Within r2SCAN, the (0 0 1) surface of orthorhombic SrPtO₃ (Pnma) is found to have a surface energy of 1.42 J/m².

Within r2SCAN, the (061) surface of MgAl3SnN5 (C2221) is found to have a surface energy of 2.29 J/m².